Task: estimate the r²SCAN result for ordered In0.6Ga0.4As (100) in C2, monoclinic (14.0 Å thick layer).
Answer: surface energy per unit area 1.00 J/m²

Task: estimate the PBEsol result for the (110) surface of LaNb2O6 in C2/m (7.3 Å film).
Answer: surface energy per unit area 0.71 J/m²

Q: What does LDA give for the (11-20) surface of CsGaBiH in P3m1 (6.8 Å film) (remark: doubtful: it includes the strain energy of another functional's geometry)?
A: The surface energy per unit area is 0.43 J/m².

Task: estimate the PBEsol result for InAlBP3 (010) in Imm2, orthorhombic (5.5 Å thick layer).
Answer: surface energy per unit area 0.90 J/m²

Task: estimate the BEEF-vdW result for ZrGe (110) in Pnma, orthorhombic (3.4 Å thick layer) (remark: doubtful: it includes the strain energy of another functional's geometry).
Answer: surface energy per unit area 1.54 J/m²

In experiments on Ag (Fm-3m), the mean surface energy is 1.14 J/m² (crystal-vapour).
Task: estimate the r²SCAN result for the (311) surface of Ag in Fm-3m (12.2 Å film).
Answer: surface energy per unit area 1.08 J/m²

Task: estimate the PET-OMAD-S (machine-learned potential) result for the (0001) surface of Sr2PtIn6 in P-3m1 (12.6 Å film).
Answer: surface energy per unit area 0.78 J/m²

Task: estimate the r²SCAN result for Y3Pd2Ga3Ge (10-10) in P-62m, hexagonal (6.4 Å thick layer).
Answer: surface energy per unit area 1.40 J/m²